[ωB97M-V//ωB97X-D3(BJ)] the gas-phase dissociation Zr(NEt2)⁻ → Zr + NEt2⁻ (remark: not checked against measurements; an atom's spin-orbit lowering may be too small): ΔE of dissociation at 0 K = 3.15 eV
[ωB97M-V//ωB97X-D3(BJ)] La(SH)⁺ formation via neutral loss of SH from La(SH)2⁺ in the gas phase (remark: not checked against measurements): ΔE of dissociation at 0 K = 3.78 eV
[ωB97M-V//ωB97X-D3(BJ)] gas-phase elimination of atomic chlorine from YFCl2⁺ yielding YFCl⁺ (remark: not checked against measurements): ΔE of dissociation at 0 K = 1.31 eV
[ωB97M-V//ωB97X-D3(BJ)] gas-phase dissociation Mn(allyl)2⁺ (rearranged) → Mn(allyl)⁺ + allyl (remark: not checked against measurements): ΔE of dissociation at 0 K = 2.90 eV
[ωB97M-V//ωB97X-D3(BJ)] gas-phase dissociation WCp(CO)(NO)⁺ → W(CO)(NO)⁺ + Cp (remark: not checked against measurements; the double hybrid and the other functionals disagree; a ground state's spin is unsure; spin-contaminated): ΔE of dissociation at 0 K = 5.40 eV
[ωB97M-V//ωB97X-D3(BJ)] the gas-phase dissociation GaCl2(OiPr)⁺ → GaCl2 + OiPr⁺ (rearranged) (remark: not checked against measurements; the ion is at best metastable): ΔE of dissociation at 0 K = -0.38 eV
[ωB97M-V//ωB97X-D3(BJ)] gas-phase reaction TaCl4Br⁻ → TaCl3Br + Cl⁻ (remark: not checked against measurements): ΔE of dissociation at 0 K = 2.68 eV
[ωB97M-V//ωB97X-D3(BJ)] the gas-phase dissociation SnHCl3⁻ → SnCl3⁻ + H (remark: not checked against measurements): ΔE of dissociation at 0 K = 0.70 eV
[ωB97M-V//ωB97X-D3(BJ)] gas-phase fragmentation of precursor ion [Si(SiH3)]⁻ to product ion [SiH3]⁻ by neutral loss of Si (remark: not checked against measurements): ΔE of dissociation at 0 K = 2.74 eV
[ωB97M-V//ωB97X-D3(BJ)] the gas-phase dissociation MgI⁺ → Mg⁺ + I (remark: not checked against measurements): ΔE of dissociation at 0 K = 2.01 eV
[ωB97M-V//ωB97X-D3(BJ)] gas-phase dissociation GaMe2(SiH3)⁺ → GaMe2 + SiH3⁺ (remark: not checked against measurements): ΔE of dissociation at 0 K = 2.71 eV
[ωB97M-V//ωB97X-D3(BJ)] the gas-phase dissociation AsHBr⁻ → AsH⁻ + Br (remark: not checked against measurements): ΔE of dissociation at 0 K = 3.10 eV